First-principles data

crystal	space group	case	functional	remark	in-plane normal stress in the [001] direction at the highest stress (tensile positive, compressive negative) [GPa]	in-plane normal stress component orthogonal to [001] at the stress maximum (positive if tensile) [GPa]	smallest ruthenium–silicon separation at maximum stress between atoms that were neighbours at zero strain [Å]	length of the longest original Ru–Si bond at the stress maximum [Å]	shortest Ru–Ru bond length at peak stress among bonds present in the unstrained crystal [Å]	max. Ru-Ru interatomic distance at max. stress (zero-strain neighbor list) [Å]
cubic ruthenium monosilicide	Pm-3m	uniaxial strain ⊥ (110), zero transverse strain	r²SCAN	past the first instability in r2SCAN	13.6	28.5	2.52	2.89	2.91	3.23